Within HSE06 on r2SCAN geometries, a Zn atom (neighbours O at 1.95, 2.03 and 2.04 Å; H at 1.73 Å; nearest metal Zn at 2.81 Å; 1.73 Å from the defect) at an O vacancy holding one H (charge 0; as H on metal; the missing O was bonded to 1 In and 2 Zn; nearest metals Zn at 1.8 Å, Zn at 1.8 Å, In at 2.6 Å, Ga at 3.3 Å and Ga at 3.7 Å) in amorphous In-Ga-Zn oxide (In:Ga:Zn = 1:2:1) (remark: not checked against measurements; a learned potential made the glass; the isotropic part lacks core polarization; this form is never the stable one in HSE06) is found to have an isotropic ⁶⁷Zn hyperfine coupling constant of -8.9 MHz, a ⁶⁷Zn hyperfine principal value (smallest in magnitude) of -7.0 MHz, an intermediate-magnitude principal component of the zinc-67 hyperfine interaction of -9.4 MHz and a ⁶⁷Zn hyperfine principal value (largest in magnitude) of -10.4 MHz. Within DFT-r2SCAN, a Zn atom (neighbours O at 1.92, 1.94, 1.95 and 2.25 Å; H at 1.78 Å; nearest metal Zn at 2.92 Å; 1.78 Å from the defect) at interstitial H (charge 0; as H on metal; nearest metals Zn at 1.8 Å, Zn at 1.8 Å, In at 2.7 Å, Ga at 2.9 Å and In at 3.1 Å) in InGaZnO₄ in a low-density amorphous state at 4.75 g/cm³ (remark: a learned potential made the glass; the structure isn't a minimum in HSE06; the isotropic part lacks core polarization; this form is never the stable one in HSE06) is found to have an isotropic ⁶⁷Zn hyperfine coupling constant of -60.0 MHz, a ⁶⁷Zn hyperfine principal value (smallest in magnitude) of -49.8 MHz, an intermediate-magnitude principal component of the zinc-67 hyperfine interaction of -51.8 MHz and a ⁶⁷Zn hyperfine principal value (largest in magnitude) of -78.5 MHz.